DFT results

a-InGaZnO4 at a low density of 5.53 g/cm³, O atom (bonded to 1 In and 2 Ga at 1.85 to 2.19 Å), non-defective cell, melt-quench realization 1 / HSE06 on r2SCAN geometries (remark: such values missed their lab check; a learned potential made the glass) / NQCC C_Q for ¹⁷O: 7.10 MHz